First-principles data

At the r²SCAN level, InSe: monolayer InSe with 3 S added and 1 Se removed, structure 7a15b4 shows a ΔE vs. initial structure of -2.53 eV.
At the r²SCAN level, the (111) surface of BaNiGa2 (space group Cmcm) (no spin) shows an electron work function of 2.85 eV.
According to r²SCAN, Sr3H12B2 (space group C2/m) has a cell volume per atom of 11.2 Å3/atom.
At the r²SCAN+rVV10 level, TiInSBr5 (space group P2/m) (orbitals: Br In S Ti) shows a relative In-p weight at the conduction band edge of the isolated layer of 0.0 %, a S s contribution to the monolayer conduction band minimum of 0.0 %, a relative S-p weight at the conduction band edge of the isolated layer of 0.0 %, a Ti s contribution to the monolayer conduction band minimum of 0.0 % and a Ti d character at the conduction band minimum of the free-standing monolayer of 85 %.
At the r²SCAN+rVV10 level, the thorium silicide Th3Si5 (space group P-62m) shows a mass density of 8.01 g/cm³, a cohesive energy per atom of 6.08 eV per atom and a N(E_F) of 0.564 per eV per atom. In experiments on Th3Si5 (hexagonal, P6/mmm), the density is 7.91 g/cm³ (theoretical (X-ray) density).
At the VASP (r²SCAN) level, GaAs doped with silicon to a concentration of 4×10¹⁴ cm⁻³ at a strain of +0.15% shows a BE of 27.8 meV, a √⟨r²⟩ of 3.74 nm and a freeze-out temperature T_f of 50.6 K.
According to r²SCAN, BeCa2Ge2O7 (space group P-421m) has an enthalpy of formation of -2.61 eV per atom.
According to r²SCAN+rVV10, BN (space group Fmm2) has a mass density of 2.32 g/cm³ and a formation energy ΔE_cp relative to the most competing phases of -1248 meV/atom. Experimentally, BN (hexagonal B12) has a density of 2.25 g/cm³ (X-ray density).